{"formula": "orthorhombic barium metasilicate", "xc": "GW (G0W0@r²SCAN)", "computed direct band gap [eV]": 7.68, "VBM quasiparticle weight Z": 0.79, "quasiparticle weight at the conduction band minimum": 0.87, "computed E_g (with SOC) [eV]": 7.57, "computed minimum vertical band gap in the presence of SOC [eV]": 7.68}
{"formula": "FeW2Cl10", "sg": "No. 15", "xc": "r²SCAN+U+rVV10", "computed direct band gap [eV]": 0.60, "computed E_g (with SOC) [eV]": 0.55}
{"formula": "nitrosyl bromide (NOBr)", "sg": "No. 14", "xc": "hybrid DFT (HSE06)", "computed direct band gap [eV]": 2.42, "computed E_g (with SOC) [eV]": 2.30}
{"formula": "MnIn2SnI6", "sg": "No. 146", "xc": "r²SCAN+U+rVV10", "computed direct band gap [eV]": 2.20, "computed E_g (with SOC) [eV]": 1.96}
{"formula": "AgAl2O2(AsO4)", "sg": "No. 15", "xc": "hybrid DFT (HSE06)", "computed direct band gap [eV]": 4.04, "computed E_g (with SOC) [eV]": 3.94}
{"formula": "Rb2NbCl6", "sg": "No. 225", "xc": "hybrid DFT (HSE06)", "computed direct band gap [eV]": 1.68}
{"formula": "Mn5Cr(PO4)6", "sg": "No. 1", "xc": "hybrid DFT (HSE06)", "computed direct band gap [eV]": 2.09}
{"formula": "CaSnCl4", "sg": "No. 12", "xc": "r²SCAN+rVV10", "computed direct band gap [eV]": 3.34, "computed E_g (with SOC) [eV]": 3.15}
{"formula": "TbHo2TmN4", "sg": "P2/m", "xc": "DFT (r2SCAN)", "remark": "4f levels left out", "computed direct band gap [eV]": 0.40}
{"formula": "elpasolite Rb2KGaF6", "sg": "No. 225", "xc": "hybrid DFT (HSE06)", "computed direct band gap [eV]": 8.46, "computed E_g (with SOC) [eV]": 8.45}
{"formula": "Sr2YPaAs4", "sg": "No. 10", "xc": "hybrid DFT (HSE06)", "computed direct band gap [eV]": 0.75, "computed E_g (with SOC) [eV]": 0.67, "computed minimum vertical band gap in the presence of SOC [eV]": 0.67}
{"formula": "Li2CePuF8", "sg": "No. 82", "xc": "hybrid DFT (HSE06)", "computed direct band gap [eV]": 3.71}
{"formula": "Rb3CdZn2F9", "sg": "P-3m1", "xc": "hybrid DFT (HSE06)", "computed direct band gap [eV]": 6.27, "computed E_g (with SOC) [eV]": 5.88}
{"formula": "Sr6TiO8", "sg": "Fm-3m", "xc": "hybrid DFT (HSE06)", "computed direct band gap [eV]": 4.77, "computed E_g (with SOC) [eV]": 4.75}
{"formula": "Cs4RbNp3O12", "sg": "No. 139", "xc": "r²SCAN+U", "computed direct band gap [eV]": 1.45, "computed E_g (with SOC) [eV]": 0.92}
{"formula": "CsTmCdTe3", "sg": "No. 63", "xc": "hybrid DFT (HSE06)", "remark": "4f levels left out", "computed direct band gap [eV]": 2.27, "computed E_g (with SOC) [eV]": 1.95, "computed minimum vertical band gap in the presence of SOC [eV]": 2.02, "observed": "band gap 2.01 eV (orthorhombic)"}
{"formula": "AuAlS2", "sg": "No. 166", "xc": "hybrid DFT (HSE06)", "computed direct band gap [eV]": 3.04, "computed E_g (with SOC) [eV]": 2.41, "computed minimum vertical band gap in the presence of SOC [eV]": 2.83}
{"formula": "C15H12N4O4", "sg": "No. 2", "xc": "hybrid DFT (HSE06)", "computed direct band gap [eV]": 3.45, "computed E_g (with SOC) [eV]": 3.44}
{"formula": "KIn2Br3", "sg": "No. 139", "xc": "hybrid DFT (HSE06)", "computed direct band gap [eV]": 2.19, "computed E_g (with SOC) [eV]": 2.15}
{"formula": "BaCaAg2P2", "sg": "P-3m1", "xc": "hybrid DFT (HSE06)", "computed direct band gap [eV]": 1.02, "computed E_g (with SOC) [eV]": 0.55}
{"formula": "Li8As2Po", "sg": "Immm", "xc": "hybrid DFT (HSE06)", "computed direct band gap [eV]": 1.99, "computed E_g (with SOC) [eV]": 1.46, "computed minimum vertical band gap in the presence of SOC [eV]": 1.99}
{"formula": "TlPuCl4", "sg": "C2/c", "xc": "r²SCAN+rVV10", "computed direct band gap [eV]": 0.92, "computed E_g (with SOC) [eV]": 0.74}
{"formula": "Ag2HfTi2S6", "sg": "No. 162", "xc": "hybrid DFT (HSE06)", "computed direct band gap [eV]": 0.76, "computed E_g (with SOC) [eV]": 0.73}
{"formula": "CsHgScBr6", "sg": "No. 149", "xc": "hybrid DFT (HSE06)", "computed direct band gap [eV]": 3.27, "computed E_g (with SOC) [eV]": 3.18, "computed minimum vertical band gap in the presence of SOC [eV]": 3.18}